First-principles data

Within PBEsol, Hf2Cu2GaSiAs2 [P-4m2] is found to have a lowest zone-centre optic mode frequency (negative when imaginary) of 80.30 cm-1. LiNi2 [Pnma] (at the lattice parameters of MgNi2) was studied in HSE12s, where its theoretical electronic band gap equals 0.00 eV. Within PBEsol, G-phase MnAl12 (+1.5% uniaxial deformation along [111]) is found to have a mean atomic volume of 15.9 Å³/atom. Sc2Y2GaSb5 [R-3m] was studied in PET-OMAD-S (machine-learned potential), where its formation energy equals -0.78 eV/atom. YbCu2 [Fd-3m] was studied in r²SCAN-L, where its near-Fermi-level density of states (DOS, window half-width ≈ 0.2 eV) equals 0.698 states/eV per atom. Within MACE-MPA-0 (machine-learned potential), La2Pt3Pd4 [Fmmm] is found to have a formation energy of -0.80 eV/atom. BaIn2B2O7 [Cmcm] was studied in r²SCAN-L (remark: doubtful: it includes the strain energy of another functional's geometry), where its formation energy equals -2.30 eV/atom. MgInFeCl6 [P312] was studied in r2SCAN, where its crystal density equals 3.152 g cm⁻³, its average nearest-neighbor distance ⟨dNN⟩ equals 2.487 Å, its a-axis lattice constant equals 6.368 Å, its lattice constant c equals 6.116 Å and its mean distance between the iron site and the 6 closest atoms equals 2.434 Å. Within MACE-MPA-0 (machine-learned potential), Sr4CrFeO6 [C2/m] (+1.6% uniaxial deformation along [001]) is found to have a mean atomic volume of 15.7 Å³/atom. Ti2S [P63/mmc] was studied in PBEsol+DMFT, where its largest long-lived d-shell local moment in the paramagnetic state equals 0.131 μ_B, its maximum instantaneous local moment of a d shell equals 1.615 μ_B and its quasiparticle mass enhancement equals 1.195. Within HSE06, Cu2CdIn2Se5 [Cm] (+1.6% biaxial strain in the (001) plane) is found to have a mean atomic volume of 26.0 Å³/atom. Within WC, LiNbIrTl [F-43m] is found to have a lowest zone-centre optic mode frequency (negative when imaginary) of 146.8 cm-1. Sn5Ge3O8 [P4mm] (+1.5% biaxial strain in the (001) plane, other dimensions held) was studied in r2SCAN, where its hole conductivity effective mass (directional harmonic mean) equals 3.179 m_e. Within PBEsol, Ca3Ag2Sn [P4/mmm] (at the lattice parameters of Ca3Ag2Ga) is found to have a near-Fermi-level density of states (DOS, window half-width ≈ 0.2 eV) of 0.495 states/eV per atom. Within r2SCAN, LaCrO4 [I41/a] (ferromagnetic order) is found to have an a-axis lattice constant of 5.187 Å, a lattice constant c of 11.96 Å, a crystal density of 5.261 g cm⁻³ and an average nearest-neighbor distance ⟨dNN⟩ of 1.847 Å. Within r²SCAN0, CaB2F8 [P-3m1] (-0.8% biaxial strain in the (0001) plane) is found to have a theoretical minimum direct band gap of 11.69 eV.